Computed values

Formula	System	Method	Remark	Energy of the transition state less that on the clean surface, both relative to the gas [eV]
reaction AlH3(N(CH3)3)* → AlH3* + N(CH3)3* on Mo(110) precovered with 2.3 (Cp) per nm²	A = 1.75 nm²	rev-vdW-DF2	this method missed its lab check on clean surfaces' barriers; the clean surface was searched harder than the layer; the clean surface's cell may differ in width	-0.14
the reaction CH3CH(CH3)OH* → CH3CH(CH2)OH* + H* on Rh(111) precovered with 1.9 (MeCp) per nm²	1.57 nm² cell	r2SCAN+rVV10//rev-vdW-DF2	the same calculation in rev-vdW-DF2 missed its lab check on clean surfaces' barriers; the slab's lower magnetic state isn't used; it binds differently on the clean surface; the clean surface's cell may differ in width	0.21
the reaction Ru(C2H5)Cp(CO)2* → RuCp(CO)2* + C2H5* on Ru(10-15) precovered with 1.8 (Cp) per nm²	1.69 nm² cell	r2SCAN+rVV10//rev-vdW-DF2	the same calculation in rev-vdW-DF2 missed its lab check on clean surfaces' barriers; the barrier may be far too high, as the path may not begin at the reactant's lowest pose; it binds differently on the clean surface	0.41
surface reaction CHC(ads) → CH(ads) + C(ads) on nitrogen-covered Ir(111) (5.8 N atoms/nm²)	A = 1.03 nm²	RPBE//rev-vdW-DF2	the clean surface's value is doubtful	1.65